Crystal  Case  Method  Remark  Cu 2p3/2 core-level binding energy relative to EF (calibrated against one experimental peak) [eV]  Cu 2p3/2 core-level shift with respect to the substrate line [eV]
clean Cu(100)  surface Cu atom (bonded to 8 Cu, and to N of the adsorbate; 0.2 Å above the adsorbate-free surface's top heavy atom; one of 3 alike) beside the adsorbed product of the step N2H4 → NHNH2* + H* (N2H4 dissociates at a bond to H), coverage 0.99 per nm²  PBEsol ΔSCF on r2SCAN+rVV10 geometries  the product may have lower forms  932.53  -0.28